Simulation summary

With DFT (PBEsol), we obtain for the (11-20) trigonal AuCo2CuSn4 surface (space group P-3m1, No. 164) (10.1 Å thick) an average DOS within approximately ±0.2 eV of the Fermi level of 0.705 states/eV per atom.
With vdW-DF3-opt2, we obtain for a (110) film of Cr2V3W6 (ca. 8 Å thick, in the ordered crystal's own setting) an average DOS within approximately ±0.2 eV of the Fermi level of 0.873 states/eV per atom.
With r2SCAN meta-GGA, we obtain for the (010) surface of W3Mo2Ni (space group Amm2) (6.4 Å film) an average DOS within approximately ±0.2 eV of the Fermi level of 0.742 states/eV per atom.
With r2SCAN meta-GGA, we obtain for the (010) orthorhombic Ge2Si2Ti5W surface (space group Cmmm, No. 65) (6.5 Å thick) an average DOS within approximately ±0.2 eV of the Fermi level of 0.750 states/eV per atom.
With r2SCAN meta-GGA, we obtain for tetragonal Nb5Se4 (space group I4/m, No. 87) an average DOS within approximately ±0.2 eV of the Fermi level of 0.513 states/eV per atom.
Calculations on ScHfAu4 (space group C2/m) with HSE06 hybrid DFT yield an average DOS within approximately ±0.2 eV of the Fermi level of 0.112 states/eV per atom.
With DFT (PBEsol), we obtain for Au7Cu2 (space group P-62m) an average DOS within approximately ±0.2 eV of the Fermi level of 0.280 states/eV per atom.
Calculations on the (010) orthorhombic Fe5Ir surface (space group Cmmm, No. 65) (13.0 Å thick) with HSE06 hybrid DFT yield an average DOS within approximately ±0.2 eV of the Fermi level of 0.318 states/eV per atom, a DOS spin polarization near EF of -18.63 % and a largest single-site spin moment (m_max) of 3.457 μ_B.
Calculations on the (100) tetragonal BaGeIrSn surface (space group P4/nmm, No. 129) (4.2 Å thick) with r2SCAN meta-GGA (remark: doubtful) yield an average DOS within approximately ±0.2 eV of the Fermi level of 0.438 states/eV per atom.
Calculations on the (110) surface of NaO3 (space group Imm2) (13.4 Å film) with HSE06 hybrid DFT (remark: doubtful: the cells may differ in a second way, such as a distortion that only some of them made, so their differences needn't come from the stated change) yield an average DOS within approximately ±0.2 eV of the Fermi level of 0.242 states/eV per atom.
Calculations on the (100) surface of CeCoGe3 (space group I4mm) (4.3 Å film) with optPBE-vdW yield an average DOS within approximately ±0.2 eV of the Fermi level of 1.315 states/eV per atom.
Calculations on tetragonal Al2Co3Ga (space group P4/mmm, No. 123) with PBEsol+SOC yield an average DOS within approximately ±0.2 eV of the Fermi level of 0.561 states/eV per atom.
With DFT (PBEsol), we obtain for the (001) tetragonal IrPd8 surface (space group I4/mmm, No. 139) (3.9 Å thick) an average DOS within approximately ±0.2 eV of the Fermi level of 1.765 states/eV per atom.
Calculations on the (001) tetragonal Al3Fe4 surface (space group I4/mmm, No. 139) (9.8 Å thick) with r2SCAN meta-GGA yield an average DOS within approximately ±0.2 eV of the Fermi level of 0.299 states/eV per atom and a largest single-site spin moment (m_max) of 2.615 μ_B.
With r2SCAN meta-GGA, we obtain for the (100) monoclinic CoFe2Ni2Pd surface (space group C2/m, No. 12) (11.3 Å thick) an average DOS within approximately ±0.2 eV of the Fermi level of 0.751 states/eV per atom, a DOS spin polarization near EF of -63.61 % and a largest single-site spin moment (m_max) of 3.246 μ_B.
Calculations on the (10-11) rhombohedral AgRh2Sn4 surface (space group R-3m, No. 166) (7.3 Å thick) with TM yield an average DOS within approximately ±0.2 eV of the Fermi level of 0.523 states/eV per atom.